Simulation summary

crystal; space group; case; functional; remark; result
monoclinic Cu16Al16PoSe16S15; C2; -; r2SCANh; -; E_f -0.88 eV per atom
tetragonal RuIn3; P42/mnm; -; r2SCAN+rVV10; -; bulk modulus B 99 GPa
monoclinic Sn2SbTe4; C2/m; -; r2SCAN+rVV10; -; net magnetization 0.00 μB per atom
monoclinic Ta2Te; P21/m; -; DFT-r2SCAN; -; net magnetization 0.00 μB per atom
B2 MnNi; Pm-3m; (110) surface; DFT-r2SCAN; on (110), nearest to Mn and Ni; "r2SCAN H2O* dissociation barrier 0.53 eV; dissociative adsorption barrier of gas-phase H2O (r2SCAN) 0.02 eV; r²SCAN co-adsorption energy of adjacent H2O fragments -1.49 eV; ETS(H2O dissociation, r²SCAN) 0.023 eV"
orthorhombic TaMoN2; Pmmn; -; DFT-r2SCAN; -; theoretical energy band gap 0.00 eV
monoclinic YSb3S6; P21/m; -; DFT-HSE06; -; theoretical energy band gap 1.51 eV
monoclinic BaAs3; C2/m; -; r2SCAN+rVV10; -; bulk modulus B 42 GPa
triclinic La17Sc6SbO36(001) surface; P1; -; DFT-r2SCAN; -; surface energy σ 0.91 J m-2
monoclinic Cd2Sn2As3P; C2; -; r2SCAN+rVV10; -; volume per atom 27.2 Å³/atom
cubic La3BiO; Pm-3m; -; r2SCAN+rVV10; -; formation energy of the most stable exchange antisite pair 2.14 eV
MgTi3O; Cmcm; -; DFT-r2SCAN; -; theoretical energy band gap 0.00 eV
monoclinic Mg8In7WF40; C2; -; DFT-HSE06; -; theoretical energy band gap 1.84 eV
Zr5Sn3C; P63/mcm; (10-10) surface; DFT-r2SCAN; on (10−10), next to Zr; r²SCAN co-adsorption energy of adjacent H2 fragments -1.26 eV
triclinic Ag8Ga7AlTe8S8; P1; -; HSEsol; -; net magnetization 0.00 μB per atom
FeCoNi3; Cmcm; -; DFT-r2SCAN; -; "elongation of the Wulff shape 1.02; ECS flatness 1.01; average surface energy of the equilibrium crystal shape 2.412 J m-2; formation energy of a 5 nm nanoparticle 0.125 eV per atom; particle sphericity from the Wulff construction 0.94"